ordered In0.5Ga0.5P0.5As0.5 [#115], +0.75% biaxial strain parallel to (001); PET-MAD-S 1.6 (machine-learned potential); min. optical phonon freq. at Γ (imag. as negative) 52.98 cm^-1